First-principles data

| Compound | Space group | Case | Method | Remark | Result |
|---|---|---|---|---|---|
| K$_{2}$NaInAs$_{2}$ | C2/c | neutral native sodium interstitial, vs. pure elements, 24 atoms/cell | DFT (PBEsol) | - | defect formation energy 1.0 eV |
| AgCu3Ni2Sn2 | R-3m | (11-20) surface, 4.3 Å film | MACE-MPA-0 (machine-learned potential) | - | E$_{surf}$ 0.8 J/m^2 |
| Sr$_{2}$Ni$_{3}$RuGe$_{4}$ | C222 | - | MACE-MPA-0 (machine-learned potential) | - | Θ$_{D}$ (elastic) 292.8 K |
| La$_{6}$RhCo$_{2}$ | P$\bar{3}$1m | (10$\bar{1}$0) surface, film thickness 12.1 Å | HSEsol | - | calculated VBM–CBM gap 0.0 eV |
| BaY$_{2}$S$_{3}$ | P$\bar{3}$m1 | scandium-for-yttrium substitution, 1-in-8 replacement | DFT (r2SCAN) | - | DOS within ~0.4 eV of E$_{F}$ 0.389 states/eV per atom |
| Ba$_{2}$Au$_{2}$Sn | Immm | (010) surface, film thickness 6.4 Å | DFT (PBEsol) | doubtful: the gap is so narrow that the bands may be crossed or inverted | calculated VBM–CBM gap 0.0 eV |
| CoPd5HfGe4 | Amm2 | - | HISS | - | mean atomic volume 15 A^3/atom |
| Mg$_{2}$Ir$_{3}$Zn$_{6}$ | C2/m | (001) surface, film thickness 9.5 Å | PET-OMAD-S (machine-learned potential) | - | E$_{surf}$ 1.5 J/m^2 |
| KAuSe | Cmcm | - | optPBE-vdW | doubtful: it includes the strain energy of another functional's geometry | formation energy from the elements -0.8 eV per atom |
| Ba$_{2}$Au$_{3}$Sn$_{4}$As | P$\bar{4}$m2 | neutral gold-on-tin antisite defect (site 1 of 3), vs. pure elements, 30 atoms/cell | r2SCAN+SOC | doubtful: it includes the strain energy of another functional's geometry | defect formation energy 0.6 eV |
| Ir$_{4}$CuGa$_{3}$ | I4/mmm | - | DFT (r2SCAN) | - | calculated VBM–CBM gap 0.0 eV |
| HfTi$_{2}$O | Cmmm | (100) surface, film thickness 4.6 Å | hybrid DFT (HSE06) | - | calculated VBM–CBM gap 0.0 eV |
| IrRhPd | P$\bar{3}$m1 | (0001) surface, film thickness 13.3 Å | hybrid DFT (HSE06) | - | DOS within ~0.2 eV of E$_{F}$ 0.954 states/eV per atom |
| Ti$_{5}$Hf$_{2}$C$_{2}$N$_{5}$ | P$\bar{1}$ | neutral nitrogen vacancy defect (next to 3 Hf and 3 Ti), supercell size: 28 atoms | hybrid DFT (HSE06) | - | DOS within ~0.4 eV of E$_{F}$ 0.269 states/eV per atom |
| ordered Cd$_{0.8}$Zn$_{0.2}$S$_{0.2}$Te$_{0.8}$ | R3m | - | DFT (PBEsol) | - | Voigt–Reuss–Hill shear modulus 15.90 GPa; Young's modulus (Voigt–Reuss–Hill average) 42.70 GPa; stiffness matrix element C11 69.64 GPa; stiffness matrix element C12 33.33 GPa; stiffness matrix element C13 30.80 GPa |
| K$_{2}$P$_{2}$O$_{5}$F$_{2}$ | C2/c | sodium-for-potassium substitution, 1-in-8 replacement | hybrid DFT (HSE06) | - | substitutional energy 0.4 eV |
| calcium zirconium hexafluoride | Cmme | neutral calcium vacancy defect, supercell size: 32 atoms | GW (G₀W₀@r2SCAN) | - | calculated largest energy gap near the Fermi level 5.302 eV; calculated HOMO-LUMO gap 4.471 eV |
| MgAgCu$_{2}$ | I4/mmm | (100) surface, film thickness 3.8 Å | SCAN+rVV10 | - | DOS within ~0.2 eV of E$_{F}$ 0.418 states/eV per atom |
| potassium monouranate | I4/mmm | (001) surface, film thickness 13.2 Å | DFT (r2SCAN) | - | ionization potential 4.2 eV |
| W$_{2}$IrRh | I4/mmm | (100) surface, film thickness 3.9 Å | BLYP | doubtful: it includes the strain energy of another functional's geometry | E$_{surf}$ 2.5 J/m^2 |
| Nb$_{2}$Fe$_{3}$Al | P6$_{3}$/mmc | - | MS1 | - | magnetic moment 0.7 μB/atom |
| Co$_{2}$AlSi$_{2}$ | P$\bar{3}$m1 | molybdenum-for-cobalt substitution, 8.33% Mo substitution | PBEsol+DMFT | - | maximum PM-phase persistent d-shell moment 0.163 μB; largest instantaneous d-shell magnetic moment 1.689 μB |
| La$_{2}$Ni$_{2}$Ag | P4/mbm | (101) surface, film thickness 8.5 Å | DFT (PBEsol) | - | workfunction 2.7 eV |
| MnGe$_{4}$Se$_{5}$ | I4 | (100) surface, film thickness 8.7 Å | hybrid DFT (HSE06) | - | CBM depth below vacuum 3.2 eV |